DFT results

We ran PBEsol on CdLuAsS in R3m and found that its hole effective mass mh* harmonically averaged over directions is 1.171 m_0, its shear modulus (VRH average) is 10.66 GPa, its VRH-averaged elastic modulus E is 29.93 GPa, its C11 is 66.26 GPa and its C12 is 41.00 GPa. We ran LDA on tetragonal ordered Rb0.5K0.5LiSe in P4mm (under biaxial strain of +3% in the (110) plane) and found that its lowest zone-center optical phonon frequency (negative if imaginary) is 71.73 cm-1, its ε∞ (isotropic average) is 4.227 and its orientationally averaged refractive index in the long-wavelength limit is 2.056. We ran r2SCAN on triclinic ordered Al0.25Ga0.75P0.25As0.5Sb0.25 in P1 and found that its enthalpy of formation is -0.42 eV atom⁻¹. When rhombohedral Au2SnSb in R-3m is calculated with r2SCAN, the average volume per atom is 23.1 Å3/atom. We ran PBEsol on tetragonal Ti4MoAl in P4/mmm and found that its lowest zone-center optical phonon frequency (negative if imaginary) is 85.18 cm-1. When hexagonal Cu3Si in P6_3/mmc is calculated with r2SCAN+SOC, the computed Eg is 0.00 eV. When tetragonal NaScGeO4 in I-4 is calculated with r2SCAN, the average volume per atom is 16.1 Å3/atom. When Li7O2Cl3 in I4/mmm (at 6 GPa) is calculated with r2SCAN, the ε(0) is 11.9.